Calculated properties

Crystal & Space group & System & Theory & Remark & Result \\
\hline
t-zirconium oxide & - & Rh incorporated on the Zr sublattice & r²SCAN with HSE06 band edges & a further charge may be stable & most positive stable charge state 7 e; q$_{min}$ (lowest stable charge state) -5 e \\
SiH$_2$(CH$_3$)$_2$ adsorbed on the Ni(111) surface & - & - & rev-vdW-DF2 & this method missed its lab check; some starts fell apart, so it may be short-lived & adsorption energy (negative values indicate binding) -0.31 eV; reaction energy to form it from the gases CH$_4$, SiH$_4$ and H$_2$ 0.16 eV \\
α-cristobalite SiO$_2$ (101) with silanol number α$_{OH}$ = 4.9 nm⁻² (single silanols) & - & N atom (in C8H19MoN2O; bonded to C and Mo) of the adsorbed product of the step O-Mo(NtBu)2(NMe2)* + H2O → O-Mo(NtBu)2(OH)* + HNMe2 (earlier: Mo(NtBu)2(NMe2)2 binds at O-H and loses NMe2 as HNMe2), areal coverage of 0.61 per square nanometer & r²SCAN+rVV10 & the product may have lower forms & d(N–C) 1.44 Å; d(N–Mo) 1.72 Å; height z (z = 0 at the top heavy atom of the adsorbate-free surface) 1.9 Å \\
Al$_3$YN$_4$ & Cm & Ru incorporated on the Al sublattice, ordered-alloy cell, site 2a, N coordination number 4, mean interatomic distance to these N atoms 1.95 Å & DFT (r2SCAN) & this charge state isn't settled & ruthenium Bader net charge at a total defect charge of -2 0.38 e \\
RhLa$_2$Si$_3$ & P6/mmm & - & DFT (r2SCAN) & - & cell parameter a 8.294 Å; unit cell dimension c 4.370 Å \\
ZrCp(NMe2)3 adsorbed on bare AlN(10-10) & - & molecular adsorption, coverage 0.59 nm⁻² & r²SCAN+rVV10 & partly dissociated, with a bond stretched by over 18%; at best metastable, as a reacted form is lower in r2SCAN+rVV10 & E$_{def}$,surf 0.96 eV; ΔE$_{def}$ of the adsorbate 3.61 eV; interaction energy of adsorbate and substrate frozen in their adsorbed geometries -8.97 eV; nonlocal vdW term of the adsorption energy -1.02 eV \\
bilayer of a-Al$_2$O$_3$ on top of a-In$_3$GaZn$_2$O$_8$ & - & Zn atom (bonded to 4 O at 1.92 to 2.02 Å; 2.5 Å from the defect's centre; 0.4 Å into the amorphous In3GaZn2O8 from the interface) at an O vacancy with added NH (charge +3; spin moment 1 μB; 1.0 Å into the amorphous In3GaZn2O8 from the interface) in a stack & r²SCAN ΔSCF on HSE06 geometries & atoms' shifts narrowly missed their lab check; one small model of the interface; the mean of any spin-split line; includes a wider rearrangement of the stack; atoms move off their sites & Zn 2p XPS peak shift toward higher binding energy from the average position inside the amorphous In$_3$GaZn$_2$O$_8$ before the defect is introduced 1.32 eV \\
cluster of 2 Co atoms on Si(111) terminated by a single H on each top Si atom & - & putative global minimum, including any reaction with the surface & HSE06+D3(BJ)//r²SCAN+rVV10 & the same calculation in r2SCAN+rVV10 missed its lab check; an atom lies within the surface; includes the cost of raising sunken adatoms to the surface; it reacts with the surface, and a lower structure may well be missing & energy gain per atom on clustering of isolated adatoms (positive if clustering is favorable) -0.30 eV \\
the gas-phase dissociative ionization e⁻ + CoCl2(PMe3) → CoCl(PMe3) + Cl⁺ + 2 e⁻ & - & - & PBE0-D3(BJ)//ωB97X-D3(BJ) & not checked against measurements & E$_{th}$ (thermochemical, 0 K) 16.62 eV \\
the gas-phase dissociative ionization e⁻ + CH3Cl → CH3 + Cl⁺ + 2 e⁻ & - & - & PBE0-D3(BJ)//ωB97X-D3(BJ) & - & E$_{th}$ (thermochemical, 0 K) 16.51 eV \\
rhodium–ligand bond scission Rh(CH$_3$CH(CH$_2$)CH$_3$)* → Rh* + CH$_3$CH(CH$_2$)CH$_3$* on Al/Rh-terminated RhAl(110) & - & - & RPBE//rev-vdW-DF2 & - & activation energy (E$_a$) relative to the adsorbed reactant state 1.08 eV \\
the first intermediate in the aqueous cleavage of the Si-H bond of SiH(SiH3)2-H (a cluster model of silicon) by OH⁻ & - & 4 further explicit waters, etchant at 1 mol/L, associative path; at this point: adduct & B3LYP-D4/C-PCM & - & silicon–hydrogen separation along the bond to the leaving group 1.593 Å; new Si–O bond length 1.915 Å; ∠(new bond, bond to LG) 177 ° \\
thermal ALD of Ru on Ru(0001) from Ru(cymene)(chd), then O2, then NH3 & - & doses: 10 Pa for 2 s then 100 Pa for 10 s then 100 Pa for 10 s, with 5 s purges, chd: 1,3-cyclohexadiene, cymene: p-cymene & a mean-field microkinetic model on RPBE//rev-vdW-DF2 (worse than guessing on published processes) & this model missed its lab check; the model has no sink for the precursor's carbon, so any that stays limits growth; no growth of Ru, with solid RuO2 favoured; that may be false, as this functional puts deposition too far uphill & net Ru GPC at 100 °C 0.00 atoms/nm²; net Ru GPC at 200 °C 0.00 atoms/nm²; net Ru GPC at 300 °C -0.0095 atoms/nm² \\
gas-phase reaction Bi(NEtMe)3 → Bi(NEtMe)2 + NEtMe & - & - & a collision-limit estimate on r²SCAN-D4//PBE0-D3(BJ) & not checked against measurements & log₁₀ of the upper-bound high-pressure-limit rate coefficient in s⁻¹ at 200 °C 2.2; log₁₀ of the upper-bound high-pressure-limit rate coefficient in s⁻¹ at 300 °C 5.4; log₁₀ of the upper-bound high-pressure-limit rate coefficient in s⁻¹ at 400 °C 7.6 \\
neutral O atom interacting with a neutral Tc atom in vacuum & - & lowest-energy spin-unrestricted solution found & scalar-relativistic Hartree-Fock & unlike r2SCAN's & N↑ − N↓ at 1.4 Å separation 5 \\
m-hafnium dioxide & - & interstitial Fe atom, charge +1, spin 3/2, about Ci symmetry, nucleus: Fe with 4 O at 2.01 to 2.04 Å and 2 Hf at 2.48 Å, part of the defect and with the most spin & DD-PBE0 on HSE06 geometries & transition-metal guests' couplings missed their lab check; the orbital term is left out, and may be large & A$_{iso}$(⁵⁷Fe) -19.8 MHz; iron-57 axial hyperfine constant (A∥ − A$_{iso}$)/2 -8.55 MHz \\